Simulation summary

Q: What does r2SCAN meta-GGA give for a V_Br⁰ center in tetragonal CdCsCl₂Br (P4/mmm) (40-atom cell, from the pure elements) (remark: doubtful)?
A: The formation energy is 2.9 eV.

Q: What does DFT (PBEsol) give for a V_Ir⁰ center (site 3 of 3) in tetragonal ordered YIr₂Ge₁.₅Si₀.₅ (P-4m2) (30-atom cell, from the pure elements)?
A: The formation energy is 1.4 eV.

Task: estimate the DFT (PBEsol) result for a V_O⁰ center (site 1 of 4) in rhombohedral cadmium tin tungsten oxide (Cd₃Sn₃WO₁₂) (R3) (38-atom cell, from the pure elements).
Answer: formation energy 2.7 eV

Q: What does DFT (PBEsol) give for an As_In⁰ center (site 2 of 4) in triclinic Al₃In₄P₃As₄ (P1) (42-atom cell, from the pure elements)?
A: The formation energy is 1.5 eV.

Q: What does DFT (PBEsol) give for a V_Sr⁰ center in hexagonal BaSr₂Ag₆ intermetallic (P6/mmm) (27-atom cell, from the pure elements)?
A: The formation energy is 2.9 eV.

Task: estimate the r2SCAN meta-GGA result for a V_Ca⁰ center (next to 12 Au and 4 Sn) in triclinic Ca₃Au₈Sn₃ intermetallic (P-1) (28-atom cell, from the pure elements).
Answer: formation energy 3.1 eV

Q: What does PET-OMat-S (machine-learned potential) give for a V_Rb⁰ center (11-fold site) in monoclinic rubidium cobalt iodide (Rb₂CoI₄) (P2₁/m) (28-atom cell, from the pure elements)?
A: The formation energy is 3.1 eV.

Q: What does SevenNet-0 (machine-learned potential) give for a V_O⁰ center in rhombohedral ScLuB₂O₆ (R-3) (40-atom cell, from the pure elements)?
A: The formation energy is 6.8 eV.